InSbO3 [R-3] by r2SCAN+rVV10 → net magnetic moment μ 0.00 μB/atom
Nd2HgO4 [C2/m], (001) surface by r²SCAN → specific surface energy 0.59 J/m²
Al15Ga32LuO72 [P3] by r²SCAN → ρ 5.86 g cm⁻³, signed distance to the hull of all other phases (positive above) 34 meV atom⁻¹, cohesive energy of the solid 5.42 eV/atom
Fe4MnGe [Cmmm], (010) surface by r²SCAN → specific surface energy 1.46 J/m²
beta-Si3N4, O at the N position by the study of a defect in HSE06 (with r2SCAN's lattice and size correction) → defect acceptor ionization energy E_A − E_V calculated with HSE06 3.97 eV, HSE06 ionization energy of the deepest defect level, measured from the nearer band edge 1.80 eV, dopant donor level below the CBM (HSE06) 1.80 eV
Kurrol's salt (NaPO3) [P2_1/c] by r2SCAN+rVV10 → shear modulus of elasticity 25 GPa, Young's modulus (Y) 62 GPa
Bi5Ba3 [Fdd2] by GGA-PBEsol → formation enthalpy -0.78 eV/atom
beta-VAg3O4 by HSE → net magnetic moment μ 0.00 μB/atom